compound; case; method; remark; result
O vacancy defect near the interface of an amorphous SiO₂ film with a β-Ga₂O₃(010) substrate; 0.8 Å into the β-Ga2O3 from interface 1, total charge +1, reaction: H in the O vacancy → the vacancy + H on a nearby anion; DFT-r2SCAN; "one path at one site in one model; an end point may not be fully relaxed; not checked against measurements"; Ea (forward) 1.74 eV
the aqueous equilibrium [CoF4(H2O)2]⁻ + F⁻ ⇌ [CoF5(H2O)]²⁻ + H2O; -; PBE0-D3(BJ)/SMD//B3LYP-D4 with no outer waters; "the same calculation in ωB97M-V/SMD missed its lab check; the method's mean absolute error on like measurements is 8.8 log units; a species may have a lower form"; lg K for complex formation at 25 °C 8.0